Compound	Symmetry	Method	Remark	Mixing energy relative to Ni$_{3}$Au$_{2}$Ag$_{3}$Sn$_{4}$ and Ni$_{3}$Cu$_{2}$Ag$_{3}$Sn$_{4}$ in the P2/m structure [meV/atom]
Ni3CuAuAg3Sn4	P2/m	DFT-LDA	doubtful: it includes the strain energy of another functional's geometry	11.99